First-principles data

tetragonal LaAg2Al2 [I4/mmm], at 3 GPa; HSEsol; density of states within about 0.2 eV of the Fermi level 0.438 states/eV per atom
InAlPAs [P3m1]; r2SCAN meta-GGA; volume 24.3 Å³/atom
cubic NbRuBi [F-43m]; rSCAN; formation energy -0.16 eV/atom
YScIrZn [F-43m]; HSE06 hybrid DFT; lowest optical phonon at the zone centre (negative if imaginary) 80.97 cm⁻¹
monoclinic Cd4MgHgSe5Te [Cm]; HSE06 hybrid DFT; volume 29.7 Å³/atom
tetragonal Y3Ru2Ni [P4/mmm], under biaxial strain of +1% in the (110) plane; DFT-LDA; density of states within about 0.2 eV of the Fermi level 0.423 states/eV per atom; energy relative to the unstrained cell 2.058 meV/atom; mean in-plane stress, positive in tension 1.798 GPa
cubic CaIr3B [Pm-3m]; AM05; volume 14.4 Å³/atom
tetragonal PGaO2S [P4mm]; rVV10; lowest optical phonon at the zone centre (negative if imaginary) -389.2 cm⁻¹
tetragonal MoIr2CuAl4 [P4mm]; DFT (PBEsol); density of states within about 0.2 eV of the Fermi level 0.518 states/eV per atom; spin polarisation near the Fermi level 4.52 %; shear modulus (Hill average) 79.86 GPa; Young's modulus (Hill average) 210.6 GPa; elastic constant C11 271.9 GPa; elastic constant C12 170.9 GPa
rhombohedral ordered Mg0.25Zn0.75Se [R3m]; HSE06 hybrid DFT; density 4.651 g/cm³; mean distance to the nearest neighbour 2.478 Å; lattice constant a 4.071 Å; lattice constant c 40.02 Å; mean distance from the Mg site to its 4 nearest neighbours 2.543 Å
monoclinic Pb2SnCdSe4 [Pm]; WC; electron effective mass 0.43 m_e
monoclinic Ca2Al3InO8 [Pm]; DFT (PBEsol); electron effective mass 0.41 m_e
CdZn5SSe5 [Cm]; AM05; formation energy -0.65 eV/atom
tetragonal InPO4 [I41/amd], keeping the LuPO4 lattice; r2SCAN meta-GGA; computed band gap 3.53 eV [experimental value: unstrained InPO4 (orthorhombic, Cmcm): band gap = 4.5 eV]
tetragonal Hf2RhNiCu2Al2 [P-4m2]; r2SCAN meta-GGA; density of states within about 0.2 eV of the Fermi level 0.533 states/eV per atom
In2TeS [Pmn21], +1% uniaxial strain along [001]; r2SCAN+D4; mean electronic relative permittivity 10.02; long-wavelength refractive index (mean over directions) 3.165